| formula | symmetry | case | method | remark | result |
|---|---|---|---|---|---|
| C2H6Cd | P21/c, No. 14 | - | vdW-DF | doubtful | hole mass (harmonic mean over directions) 1.964 m_e |
| AlCuMg2Se4 | I-4, No. 82 | at a pressure of 6 GPa | DFT (PBEsol) | - | hole mass (harmonic mean over directions) 0.555 m_e |
| ordered Cd0.875Hg0.125Se0.125Te0.875 | Pmm2, No. 25 | - | r2SCAN meta-GGA | - | hole mass (harmonic mean over directions) 0.167 m_e |
| ordered Mg0.5Zn0.25Hg0.25Te | Aem2, No. 39 | - | r2SCAN meta-GGA | - | hole mass (harmonic mean over directions) 0.310 m_e; energy relative to the Pm order 0.515 meV/atom |
| Br4C | Cmc21, No. 36 | - | HSE06+D3 | doubtful | hole mass (harmonic mean over directions) 2.240 m_e |
| CCsN | Pmmn, No. 59 | - | DFT-LDA | doubtful | hole mass (harmonic mean over directions) 1.678 m_e |
| BaCa3O6Sr2 | C2, No. 5 | - | DFT (PBEsol) | - | hole mass (harmonic mean over directions) 2.218 m_e |
| AlC4LiN4 | P-43m, No. 215 | - | DFT (PBEsol) | doubtful | hole mass (harmonic mean over directions) 3.644 m_e |
| BeCdHgSe3 | P3m1 | +0.5% biaxial strain in the (0001) plane | r2SCAN meta-GGA | - | hole mass (harmonic mean over directions) 0.216 m_e; energy relative to the unstrained cell 0.268 meV/atom; mean in-plane stress, positive in tension 0.418 GPa |
| ordered W0.75Mo0.25SeTe | Cm, No. 8 | +2% uniaxial strain parallel to [100] | r²SCAN+D3(BJ) | doubtful | hole mass (harmonic mean over directions) 1.249 m_e |
| Ga2MgS2Se2 | P1, No. 1 | - | r2SCAN meta-GGA | - | hole mass (harmonic mean over directions) 0.849 m_e; shear modulus (Hill average) 22.40 GPa; Young's modulus (Hill average) 56.81 GPa; Poisson's ratio (Hill average) 0.268; longitudinal speed of sound in a polycrystal 4.299 km/s |
| CdI2-type HfS2 | - | - | r2SCAN meta-GGA | - | hole mass (harmonic mean over directions) 0.776 m_e |
| PbS2Sn | Amm2, No. 38 | +1% equibiaxial strain in (001) | MS0 | - | hole mass (harmonic mean over directions) 0.208 m_e |
| Br8C6O4 | P-1, No. 2 | at a pressure of 3 GPa | rVV10 | doubtful | hole mass (harmonic mean over directions) 2.503 m_e |
| HfO8Si2Sn | I-4m2, No. 119 | - | DFT (PBEsol) | - | hole mass (harmonic mean over directions) 2.230 m_e; shear modulus (Hill average) 99.88 GPa; Young's modulus (Hill average) 259.8 GPa; elastic constant C11 398.9 GPa; elastic constant C12 63.43 GPa |
| chalcopyrite BCuSe2 | - | -4.5% biaxial strain parallel to (001), zero out-of-plane strain | DFT (PBEsol) | - | hole mass (harmonic mean over directions) 0.369 m_e; median energy of the optical transitions 4.740 eV; energy relative to the unstrained cell 55.45 meV/atom; mean in-plane stress, positive in tension -13.04 GPa |